First-principles data

SrGa2Si4 (Cmc21), (011) surface / r²SCAN / surface energy: 1.1 J/m2
tetragonal SrAcGaTiO<sub>6</sub> (P4/nmm) / PBE0 / electronic permittivity: 4.44 / lowest optical vibration at Γ: -67 cm⁻¹ / highest vibration at Γ, with the longitudinal shift: 814 cm⁻¹
cubic Si<sub>26</sub>C<sub>27</sub>P (F-43m) / r²SCAN / volume: 10 Å³/atom
orthorhombic CaSnS<sub>3</sub> (Pnma) / HSE06+D3 / energy of formation: -1.3 eV/atom
Nb6C5H (C2/m) / r²SCAN / logarithmic mean energy of the phonons that couple in r2SCAN: 31.9 meV / London penetration depth without defects in r2SCAN: 63 nm / coherence length without defects in r2SCAN: 36 nm / spread of the superconducting gap over the Fermi surface in r2SCAN: 38 % / product of λ and the phonons' mean square energy in r2SCAN: 1469 meV² / depairing current density without defects: 72 MA/cm²
orthorhombic CdBe<sub>2</sub>Te<sub>3</sub> (Cmc2<sub>1</sub>) / HSE / calculated band gap: 2.7 eV
trigonal Mg<sub>2</sub>ScO<sub>3</sub> (P-3m1) / r²SCAN (remark: the magnetic order is undecided) / net moment: 0.0 μB/atom
KTP-type TlTiO(AsO<sub>4</sub>) / r²SCAN+U / volume: 15 Å³/atom
cubic Th<sub>3</sub>N<sub>4</sub> (thorium(IV) nitride) (I-43d), (2 1 1) facet / r²SCAN (remark: may be polar) / surface energy: 1.4 J/m2
HgGaAsBr2 (Fddd) / r²SCAN+rVV10 / density: 5.90 g/cm³ / energy above competing phases: 13 meV/atom / cohesive energy: 2.54 eV/atom
Cu7Ge2 (P-62m), element: Cu / r²SCAN, with a core hole / mean Cu 2p3/2 binding energy with a core hole: 933.13 eV / range of the Cu 2p3/2 binding energies over the sites: 0.40 eV
hexagonal Hf<sub>2</sub>BeGeTe (P-6m2) / r²SCAN+rVV10 / bulk modulus: 126 GPa
Zr4O7(O2) (P1) / an independent-particle absorption spectrum (r²SCAN, shifted to G0W0's gap) / calculated height of the onset of absorption above the band gap: 0.08 eV / birefringence at 230 nm: 0.118 / refractive index at 230 nm: 2.52
TiTaIrPtGe2 (R3m, #160) / HSE / energy of formation: -0.9 eV/atom
hexagonal YCoSn (P-62m) / r²SCAN / net moment: 0.0 μB/atom
trigonal ordered K<sub>0.5</sub>Na<sub>0.5</sub>SnSb (P3m1), temperature: 300, bands: hse06, carriers: electrons, doping: 19 / r²SCAN's bands fitted to HSE06's (with spin-orbit coupling) / band gap of the bands used, in HSE06 with spin-orbit coupling: 0.33 eV